DFT results

Crystal, Case, Method, Remark, ¹⁷O C_Q [MHz]
amorphous InGaZnO4 of low density (4.75 g/cm³), "O atom (bonded to 1 In and 2 Zn at 1.86 to 2.00 Å), defect-free, quenched sample 6", HSE06 on r2SCAN geometries, such values missed their lab check; a learned potential made the glass, 4.96